First-principles data

At the vdW-DF-C09 level, OSc3Zn (space group Pm-3m, No. 221) shows an atomic volume of 16 A^3/atom.
At the rSCAN level, GaInSb (space group P63/mmc, No. 194) shows an atomic volume of 24 A^3/atom.